First-principles data

Formula & Method & Largest lasting moment of a d shell in the paramagnet [μB] & Largest instantaneous moment of a d shell [μB] \\
\hline
cubic perovskite CsF$_3$V & PBEsol+DMFT & 2.970 & 3.003 \\